Calculated properties

DFT-r2SCAN run on MgHfAu4Zn2 in P4/mmm, No. 123 finished: density of states within about 0.2 eV of the Fermi level = 0.353 states/eV per atom
DFT-r2SCAN run on NbPt in P4/mmm finished: density of states within about 0.2 eV of the Fermi level = 0.555 states/eV per atom, mean Fermi velocity = 6.451 10⁵ m/s, Drude plasma energy (mean over directions) = 6.663 eV, Drude plasma energy (in the basal plane) = 6.833 eV, Drude plasma energy (along c) = 6.309 eV, resistivity times mean free path, ρλ (mean over directions) = 8.458 10⁻¹⁶ Ω m²